First-principles data

| Crystal | System | Functional | Remark | Result |
|---|---|---|---|---|
| T-phase (P42/nmc) HfO$_2$ (100) film with 8 layers of metal ions and vacuum on both sides | indices based on a 3.6 × 3.6 × 5.2 Å unit cell, +1.5% in-plane biaxial strain, no adsorbates | r2SCAN+rVV10 | not checked against measurements; the film left that phase as it relaxed, and what it became depends on the search | (E$_{slab}$ − N·E$_{bulk}$)/(2A), with E$_{bulk}$ at the same strain as the slab 1.639 J/m2; excess energy over the strain-free bulk monoclinic polymorph (P21/c) 626.0 meV per cation; size of the vacuum-level shift from one face to the other 0.00 eV |
| a free-standing (111) film of 5 cation layers cut from polar orthorhombic (Pca21) Hf0.5Zr0.5O2 | polar axis c, Hf and Zr in alternate planes, bare | r2SCAN on r2SCAN+rVV10 geometries | not checked against measurements; includes the effect of the field from its faces' net charge | slab energy in excess of the bulk crystal divided by the total area of both surfaces 1.414 J/m2; energy with respect to the bulk monoclinic (P21/c) phase 455.1 meV per cation |
| free-standing (001) slab of polar orthorhombic (Pca21) ZrO$_2$ with 6 cation layers | polar axis along c, 1×2 cell, F⁻ adsorption on the positive face and F-for-O substitution on the negative face, 3 of each per 53 Å² cell | HSE06 on r2SCAN+rVV10 geometries | not checked against measurements; includes the effect of the field from its faces' net charge | surface excess energy per unit area, averaged over the top and bottom surfaces and referenced to the crystal and free HF and H$_2$O at 0 K 0.378 J/m2; energy with respect to the bulk monoclinic (P21/c) phase and isolated HF and H$_2$O molecules at 0 K 167.6 meV per cation |
| free-standing (10-11) film of 2 cation layers cut from hexagonal (P-3m1) La2O3 | indices defined for lattice constants 3.9, 3.9, 6.1 Å, nothing adsorbed | r2SCAN+rVV10 | not checked against measurements; the film left that phase as it relaxed, and what it became depends on the search | slab energy in excess of the bulk crystal divided by the total area of both surfaces 0.892 J/m2; energy relative to the bulk hexagonal (P-3m1) phase 761.8 meV per cation; size of the vacuum-level shift from one face to the other 0.00 eV |